Calculated properties

Pb2HgCl4 in C2/m, no. 12
functional: r²SCAN+rVV10
nearest neighbours (Pb–Cl): 2.78 Å
nearest neighbours (Pb–Hg): 3.29 Å

Rb2Pu2ZrSe6 in C2/m, no. 12
functional: r²SCAN+rVV10
site moments (Pu): 4.80 μB
site moments (Zr): 0.05 μB